When an In atom (with a share of the trapped electrons; neighbours O at 2.11, 2.12 and 2.14 Å; H at 2.25 Å; nearest metal In at 2.87 Å; 1.47 Å from the defect) at an O vacancy with one H 2.3 Å away (charge -1; as H on metal; the missing O was bonded to 3 In; the metals nearest to the vacant site are In at 1.5 Å, In at 1.9 Å, In at 2.3 Å, In at 3.1 Å and In at 3.5 Å) in amorphous phase of In-Ga-Zn-O with 10:1:1 cation stoichiometry is calculated with r2SCAN (remark: not checked against measurements; a learned potential made the glass; it may ionize in a larger cell; metals trap two of the electrons, and in HSE06 such forms are almost never as stable as charge +1; without the cell's charged background, about 0.2 eV higher per unit of positive charge; with the core hole its sign may differ), the ΔEB(In 1s, initial state) with respect to the pristine-film In average is 0.29 eV and the initial-state In 1s core-level shift (CLS) from the same atom's binding energy in the pristine structure is 0.18 eV. We ran r2SCAN on an In atom (bonded to 6 O; 3.76 Å from the defect) at interstitial H (charge +1; as a hydroxyl; nearest metals In at 2.6 Å, Zn at 2.6 Å, In at 2.7 Å, In at 2.7 Å and In at 3.0 Å) in amorphous In-Zn oxide (In:Zn = 2:1) (remark: not checked against measurements; a learned potential made the glass; includes a lasting rearrangement of the glass; without the cell's charged background, about 0.2 eV higher per unit of positive charge; with the core hole its sign may differ) and found that its ΔEB(In 1s, initial state) with respect to the pristine-film In average is 0.21 eV and its initial-state In 1s core-level shift (CLS) from the same atom's binding energy in the pristine structure is -0.15 eV. We ran r2SCAN on an In atom (bonded to 5 O; 2.57 Å from the defect) at interstitial H (charge -1; as a hydroxyl; nearest metals Zn at 2.6 Å, Zn at 2.6 Å, In at 2.6 Å, In at 2.6 Å and Ga at 2.7 Å) in amorphous phase of In-Ga-Zn-O with 5:1:3 cation stoichiometry (remark: not checked against measurements; a learned potential made the glass; metals trap two of the electrons, and in HSE06 such forms are almost never as stable as charge +1; includes a lasting rearrangement of the glass; without the cell's charged background, about 0.2 eV higher per unit of positive charge; with the core hole its sign may differ) and found that its ΔEB(In 1s, initial state) with respect to the pristine-film In average is 0.06 eV and its initial-state In 1s core-level shift (CLS) from the same atom's binding energy in the pristine structure is 0.20 eV. We ran r2SCAN on an In atom (bonded to 6 O; to 5 O without the defect; 3.85 Å from the defect) at interstitial H (charge -1; as a hydroxyl; nearest metals Zn at 2.4 Å, Zn at 2.4 Å, Zn at 2.4 Å, Zn at 2.4 Å and In at 2.5 Å) in a-InZnO (In:Zn = 1:2) (remark: not checked against measurements; a learned potential made the glass; it may ionize in a larger cell; metals trap two of the electrons, and in HSE06 such forms are almost never as stable as charge +1; without the cell's charged background, about 0.2 eV higher per unit of positive charge; with the core hole its sign may differ) and found that its ΔEB(In 1s, initial state) with respect to the pristine-film In average is -0.55 eV and its initial-state In 1s core-level shift (CLS) from the same atom's binding energy in the pristine structure is -0.18 eV. When an In atom (bonded to 5 O; 2.85 Å from the defect) at interstitial H (charge -1; as a hydroxyl; nearest metals Zn at 2.3 Å, Zn at 2.7 Å, Zn at 2.7 Å, Ga at 2.8 Å and In at 2.8 Å) in amorphous In-Ga-Zn oxide (In:Ga:Zn = 1:1:4) is calculated with r2SCAN (remark: not checked against measurements; a learned potential made the glass; metals trap two of the electrons, and in HSE06 such forms are almost never as stable as charge +1; includes a lasting rearrangement of the glass; without the cell's charged background, about 0.2 eV higher per unit of positive charge; with the core hole its sign may differ), the ΔEB(In 1s, initial state) with respect to the pristine-film In average is -0.24 eV and the initial-state In 1s core-level shift (CLS) from the same atom's binding energy in the pristine structure is -0.21 eV. We ran r2SCAN on an In atom (bonded to 5 O; 3.95 Å from the defect) at an O vacancy holding one H (charge +1; as H on metal; the missing O was bonded to 1 In and 2 Ga; nearest metals Ga at 1.8 Å, In at 2.2 Å, Ga at 2.5 Å, Ga at 3.4 Å and Ga at 3.8 Å) in amorphous In-Ga-Zn oxide (In:Ga:Zn = 2:3:1) (remark: not checked against measurements; a learned potential made the glass; without the cell's charged background, about 0.2 eV higher per unit of positive charge; with the core hole its sign may differ) and found that its ΔEB(In 1s, initial state) with respect to the pristine-film In average is -0.11 eV and its initial-state In 1s core-level shift (CLS) from the same atom's binding energy in the pristine structure is -0.10 eV. We ran r2SCAN on an In atom (bonded to 6 O; 2.78 Å from the defect) at an O vacancy holding one H (charge -1; as H on metal; the missing O was bonded to 1 In and 3 Zn; nearest metals In at 1.5 Å, Zn at 1.8 Å, Zn at 1.9 Å, Zn at 2.2 Å and In at 3.3 Å) in a-InZnO (In:Zn = 1:3) (remark: not checked against measurements; a learned potential made the glass; it may ionize in a larger cell; metals trap two of the electrons, and in HSE06 such forms are almost never as stable as charge +1; without the cell's charged background, about 0.2 eV higher per unit of positive charge; with the core hole its sign may differ) and found that its ΔEB(In 1s, initial state) with respect to the pristine-film In average is 0.02 eV and its initial-state In 1s core-level shift (CLS) from the same atom's binding energy in the pristine structure is 0.15 eV. When an In atom (bonded to 5 O; 3.93 Å from the defect) at an O vacancy with one H 3.2 Å away (charge -1; as H on metal; the missing O was bonded to 3 In and 1 Ga; the metals nearest to the vacant site are Zn at 1.4 Å, In at 1.8 Å, In at 2.3 Å, Ga at 3.0 Å and Ga at 3.5 Å) in reduced-density amorphous InGaZnO₄ (ρ = 5.53 g cm⁻³) is calculated with r2SCAN (remark: not checked against measurements; a learned potential made the glass; metals trap two of the electrons, and in HSE06 such forms are almost never as stable as charge +1; includes a lasting rearrangement of the glass; without the cell's charged background, about 0.2 eV higher per unit of positive charge; with the core hole its sign may differ), the ΔEB(In 1s, initial state) with respect to the pristine-film In average is 0.30 eV and the initial-state In 1s core-level shift (CLS) from the same atom's binding energy in the pristine structure is 0.03 eV.